First-principles data

Calculations on Cr_i in wurtzite AlN [P63mc, no. 186] (charge +3, 3 unpaired electrons) with r²SCAN yield a Cr-Al bond length (2 nearest Al atoms) of 2.33 Å, a spring constant along the Cr–Al axis for each of the 2 nearest Al atoms of 10.6 eV/Å², a 6th shortest Cr–N interatomic distance of 2.36 Å, a k_stretch(Cr–N) for the 6th nearest N of -1.4 eV/Å², a 3rd shortest Cr–Al interatomic distance of 2.42 Å and a Cr–Al bond-stretching force constant k (3rd closest Al atom) of 8.2 eV/Å².